DFT results

At the r2SCAN level, the recoil ejection of Cl from the surface of monolayer MoS2 with Cl substituting for S at 1.4 per nm² (T = 0 K, cell area A = 1.40 nm², outward recoil ⊥ surface, outermost Cl bound to 3 substrate Mo atoms) shows a mean Cl–Mo anchoring bond length, pre-kick of 2.57 Å, a net atomic charge from Bader analysis of the Cl atom about to be kicked of -0.50 e and a mean Bader charge ⟨q_Mo⟩ of its bonding partners before the recoil of 1.10 e.